r²SCAN+rVV10 gives a vacuum-separated ZrO2 (110) slab containing 8 cation planes and constructed from the non-centrosymmetric orthorhombic structure (space group Pca2_1) (c-axis polarization, substitution of 2 F for one O on both sides of the slab (1 per side, cell area 37 Å²)) (remark: not checked against measurements) a surface stress component parallel to the 5.08 Å lattice vector (positive = tensile) of -1.23 N/m, a surface stress τ transverse to the 5.08 Å unit-cell edge (τ > 0 tensile) of 1.27 N/m and a magnitude of the surface stress f_xy (x along the 5.08 Å cell edge) of 0.01 N/m.